tetragonal Li2SrTaNbO7 (No. 107), 1 + 1 superlattice
functional: DFT (LDA)
remark: doubtful: it includes the strain energy of another functional's geometry
E_f: -3.08 eV atom⁻¹

In4P2SbAs (Pmm2), 2 + 2 superlattice
functional: PET-MAD-S 1.6 (machine-learned potential)
E_f: -0.31 eV atom⁻¹